Rb2Li2MgZnSe4 (C222) by r²SCAN → minimum optical phonon frequency ω_min at the Γ point (imaginary modes negative) 58.22 cm^-1, average high-frequency dielectric constant 4.192, n∞ (orientational average) 2.047
Cr3Si (Pm-3n), -3% biaxial strain in the (111) plane by HSE → minimum optical phonon frequency ω_min at the Γ point (imaginary modes negative) 227.8 cm^-1
Sc3AlSi2 (Immm), sheared by +2.25% between the [100] and [010] axes by SevenNet-0 (machine-learned potential) → minimum optical phonon frequency ω_min at the Γ point (imaginary modes negative) 105.0 cm^-1
Cu2InAlTeSe3 (P1) by HSE → minimum optical phonon frequency ω_min at the Γ point (imaginary modes negative) 57.15 cm^-1